{"compound": "Cu4SiP10", "space_group": "R3m", "method": "PBEsol", "density of states within about 0.4 eV of the Fermi energy [states/eV per atom]": 0.110}
{"compound": "L10 PdCo", "experiment": "PdCo (phase not stated): ordered moment = 2 μB (for Co, neutron diffraction)", "method": "WC", "density of states within about 0.4 eV of the Fermi energy [states/eV per atom]": 1.272, "degree of spin polarisation around EF [%]": -74.60, "maximum spin magnetic moment on a single atom [Bohr magnetons]": 1.937}
{"compound": "ordered HfSe1.25Te0.75", "space_group": "Cm", "system": "Cm order with 33% unlike pairs", "method": "PBE+D3(BJ)", "density of states within about 0.4 eV of the Fermi energy [states/eV per atom]": 0.201}
{"compound": "GeBiGa3Te7", "space_group": "P3m1", "system": "+1.5% biaxial strain in the (0001) plane", "method": "LDA", "remark": "doubtful: the average over energy may be far from the value at the Fermi level itself, and can even change the other way", "density of states within about 0.4 eV of the Fermi energy [states/eV per atom]": 0.380}
{"compound": "ordered W0.375Mo0.625N", "space_group": "Pmm2", "system": "Pmm2 order with 56% unlike pairs", "method": "r2SCAN", "density of states within about 0.4 eV of the Fermi energy [states/eV per atom]": 0.354, "energy relative to the ordered Pm structure [meV per atom]": 0.080}
{"compound": "spinel ferrous chromite", "system": "-2% biaxial strain in the (001) plane", "method": "r2SCAN+rVV10", "remark": "doubtful", "density of states within about 0.4 eV of the Fermi energy [states/eV per atom]": 0.383, "degree of spin polarisation around EF [%]": 97.83}
{"compound": "Ti (titanium)", "space_group": "R-3m", "method": "PW91", "density of states within about 0.4 eV of the Fermi energy [states/eV per atom]": 1.416}
{"compound": "WVNbHfO8", "space_group": "Pmmm", "method": "PBEsol", "density of states within about 0.4 eV of the Fermi energy [states/eV per atom]": 0.517, "degree of spin polarisation around EF [%]": 47.70, "maximum spin magnetic moment on a single atom [Bohr magnetons]": 1.266}
{"compound": "HfCo6Ge6", "space_group": "P6/mmm", "method": "PBEsol", "density of states within about 0.4 eV of the Fermi energy [states/eV per atom]": 0.700}
{"compound": "PtNi2GeSi2", "space_group": "Pmm2", "system": "at 8 GPa", "method": "PBE", "density of states within about 0.4 eV of the Fermi energy [states/eV per atom]": 0.269}
{"compound": "La4B2N5", "space_group": "C2/m", "system": "+1.6% uniaxial strain along [100]", "method": "PBEsol", "density of states within about 0.4 eV of the Fermi energy [states/eV per atom]": 0.143, "strain energy [meV per atom]": 2.521, "longitudinal stress in uniaxial tension (+) or compression (−) [GPa]": 3.478}
{"compound": "NiCo4Si10", "space_group": "C2/m", "system": "+1.6% uniaxial strain along [001]", "method": "optB88-vdW", "density of states within about 0.4 eV of the Fermi energy [states/eV per atom]": 0.291}
{"compound": "Fe4AsPCl2", "space_group": "P4mm", "system": "spins alternating (100) planes", "method": "vdW-DF-cx", "density of states within about 0.4 eV of the Fermi energy [states/eV per atom]": 0.913, "degree of spin polarisation around EF [%]": -8.94, "maximum spin magnetic moment on a single atom [Bohr magnetons]": 1.937}
{"compound": "W2MoN3", "space_group": "P3m1", "method": "PBE", "density of states within about 0.4 eV of the Fermi energy [states/eV per atom]": 0.690}
{"compound": "NbNi9Ga2", "space_group": "P4/mmm", "system": "-2% biaxial strain in the (001) plane", "method": "PBE", "remark": "doubtful: the average over energy may be far from the value at the Fermi level itself, and can even change the other way", "density of states within about 0.4 eV of the Fermi energy [states/eV per atom]": 0.528}
{"compound": "GaIn4CuS8", "space_group": "F-43m", "system": "-2% biaxial strain in the (111) plane", "method": "PBE", "density of states within about 0.4 eV of the Fermi energy [states/eV per atom]": 0.074, "strain energy [meV per atom]": 8.158, "avg. in-plane stress (+ = tension) [GPa]": -2.872}
{"compound": "MoNbS3Se", "space_group": "P3m1", "method": "LDA", "density of states within about 0.4 eV of the Fermi energy [states/eV per atom]": 0.364}
{"compound": "Nb2TaC3", "space_group": "C2/m", "system": "Immm order", "method": "PW91", "density of states within about 0.4 eV of the Fermi energy [states/eV per atom]": 0.357}
{"compound": "Co2Ta9S6", "space_group": "P-62m", "system": "-1.5% biaxial strain in the (0001) plane", "method": "RPBE", "density of states within about 0.4 eV of the Fermi energy [states/eV per atom]": 0.530}
{"compound": "Ta3Mo3Si2C4", "space_group": "P3m1", "method": "PBE", "density of states within about 0.4 eV of the Fermi energy [states/eV per atom]": 0.482}
{"compound": "NbTa6C7", "space_group": "R-3m", "system": "at 9 GPa", "method": "revTPSS", "density of states within about 0.4 eV of the Fermi energy [states/eV per atom]": 0.306}
{"compound": "ordered SnSSe0.75Te0.25", "space_group": "Pm", "system": "on the lattice of W4S4Se3Te", "method": "rev-vdW-DF2", "density of states within about 0.4 eV of the Fermi energy [states/eV per atom]": 0.452}
{"compound": "Nb4Ta3P7", "space_group": "C2/m", "method": "MS2", "density of states within about 0.4 eV of the Fermi energy [states/eV per atom]": 0.410}
{"compound": "Fe6LiGe3Si", "space_group": "R3m", "system": "-1.2% uniaxial strain along [0001]", "method": "PBE", "density of states within about 0.4 eV of the Fermi energy [states/eV per atom]": 0.757, "degree of spin polarisation around EF [%]": -50.71, "maximum spin magnetic moment on a single atom [Bohr magnetons]": 1.629, "strain energy [meV per atom]": 0.976, "longitudinal stress in uniaxial tension (+) or compression (−) [GPa]": -2.329}